Computed values

Q: What does rev-vdW-DF2 give for the reaction Cu(hfac)(cod)* → Cu(CF3C(O)CC(CF3)O)(cod)* + H* on Al-terminated θ-CuAl2(001) precovered with 3.8 CH3 per nm² (1.83 nm² cell, cod: 1,5-cyclooctadiene, hfac: hexafluoroacetylacetonate) (remark: this method missed its lab check on clean surfaces' barriers; the surface itself rearranges; the search may have missed a lower arrangement of the layer; the clean surface was searched harder than the layer; the clean surface's value is doubtful; it binds differently on the clean surface)?
A: The coverage-induced shift of the transition-state energy from its clean-surface value, both relative to the gas phase is 0.28 eV.